{"compound": "phase Pi (Al₃Si₂O₇(OH)₃)", "method": "r2SCAN", "energy of formation [eV per atom]": -2.66}
{"compound": "artroeite (PbAl(OH)₂F₃)", "method": "r2SCAN+rVV10", "gap slope with pressure [meV/GPa]": 37.0, "computed gap slope with log volume [eV]": -1.98, "computed least direct gap slope with log volume [eV]": -1.04, "hydrostatic bulk modulus [GPa]": 53.5}
{"compound": "GdCu", "space_group": "Pm3̄m", "method": "r2SCAN", "computed band gap [eV]": 0.00}
{"compound": "ZnFeF₄", "space_group": "Cmmm", "method": "r2SCAN+U", "elastic constant (C11) [GPa]": 198, "elastic constant (C12) [GPa]": 34.3, "elastic constant (C13) [GPa]": 109, "elastic constant (C22) [GPa]": 212, "elastic constant (C23) [GPa]": 85.2, "elastic constant (C33) [GPa]": 184}